Crystal & System & Functional & Remark & Net Ir growth per cycle (400 °C) [atoms/nm²] \\
\hline
Ir thermal ALD on Ir(111) with Ir(CH$_2$CHCH$_2$)$_3$ as the precursor and H$_2$ as the co-reactant & doses: 10 Pa for 2 s then 100 Pa for 10 s, with 5 s purges & a mean-field microkinetic model on optB88-vdW//rev-vdW-DF2 (worse than guessing on published processes) & this model missed its lab check; the precursor already loosens a ligand as it lands; the model has no sink for the precursor's carbon, so any that stays limits growth; unlimited, CVD-like growth from an endless supply of gas, with solid C favoured & 1.8 \\